P63/m Si3N4(10-10) on Fm-3m BaF2(111); r²SCAN+rVV10 with HSE06 band edges; valence band discontinuity ΔEv (positive if higher in the film): 2.95 eV; conduction band discontinuity ΔEc (positive if higher in the film): -0.0909 eV